Calculated properties

Task: estimate the r2SCAN meta-GGA result for CsNiCl3-type CdCsBr3 (remark: without LO-TO splitting).
Answer: top zone-centre optical mode 180 cm-1